Within r²SCAN, AuGaAl (F-43m) is found to have a shear elastic modulus of 31 GPa and a Young's modulus of 85 GPa.